First-principles data

When a surface In atom (bonded to 5 O; 1.4 Å below the adsorbate-free surface's top heavy atom) beside the adsorbed product of the step O-InMe2* + O3 → O-InMe(CH2-OOOH)* (earlier: InMe3 binds at O-H and loses Me as CH4) on hydroxylated cubic bixbyite In2O3(111) (3.4 bridging OH/nm²) (at a coverage of 0.56/nm²) is calculated with r2SCAN+rVV10 (remark: the product may have lower forms), the shortest bond length In-O is 2.10 Å and the longest bond length In-O is 2.27 Å. When a Ge vacancy near the interface of GeO2 on Ge(001) (5.1 Å into the Ge from interface 1, at a site bonded to 4 Ge) is calculated with DFT-HSE06 (remark: one site in one model), the net spin moment (charge state -3) is 1 μB, the shortest distance across the vacancy, Ge-Ge (charge state -3) is 3.06 Å and the largest Hirshfeld spin of one atom, on Ge (charge state -3) is 0.18 μB. We ran DFT-r2SCAN on an O atom (bonded to 3 Ga; 2.65 Å from the defect) at interstitial H (charge -1; as H on metal; nearest metals Ga at 1.6 Å, Ga at 2.1 Å, In at 2.9 Å, Ga at 3.0 Å and Ga at 3.0 Å) in amorphous In-Ga oxide (In:Ga = 1:5) (remark: such values missed their lab check; a learned potential made the glass; usually not the lowest form at this charge) and found that its quadrupole coupling C_Q of ¹⁷O is 5.08 MHz and its field-gradient asymmetry η is 0.78. When the reaction O-H* + SiH3(NiPr2) → O-SiH3* + HNiPr2 (first ligand exchange) on monoclinic HfO2(-111) ALD starting surface with 2.3 terminal hydroxyls and 2.3 bridging hydroxyls (OH) per nm² (1.31 nm² slab cell) is calculated with ωB97M-V//r2SCAN+rVV10 (remark: not checked against measurements), the adsorption energy before reaction (negative if bound) is -1.07 eV, the reaction energy (from the separated reactants to the separated products) is -0.99 eV and the reaction energy (from the separated reactants to the separated products, at the best site found) is -0.99 eV.